First-principles data

cubic ZnAuCuSc (F-43m, cubic) / r²SCAN / interband contribution to ε2 at 3 eV: 7.2 / interband contribution to ε2 at 5 eV: 8.4
monoclinic BiPtMg3 (P21/m, monoclinic) / r²SCAN / interband contribution to ε2 at 0.5 eV: 20 / interband contribution to ε2 at 0.75 eV: 15 / interband contribution to ε2 at 1 eV: 16 / interband contribution to ε2 at 1.25 eV: 18 / interband contribution to ε2 at 1.5 eV: 20 / interband contribution to ε2 at 2 eV: 25
cubic Al12Ga17 (I-43m, cubic) / r²SCAN / interband contribution to ε2 at 0.5 eV: 435 / interband contribution to ε2 at 0.75 eV: 224 / interband contribution to ε2 at 1 eV: 126 / interband contribution to ε2 at 1.25 eV: 74 / interband contribution to ε2 at 1.5 eV: 46 / interband contribution to ε2 at 2 eV: 19
monoclinic GaPdNi (Cm, monoclinic) / r²SCAN / interband contribution to ε2 at 0.5 eV: 42 / interband contribution to ε2 at 0.75 eV: 35 / interband contribution to ε2 at 1 eV: 34 / interband contribution to ε2 at 1.25 eV: 34 / interband contribution to ε2 at 1.5 eV: 30 / interband contribution to ε2 at 2 eV: 20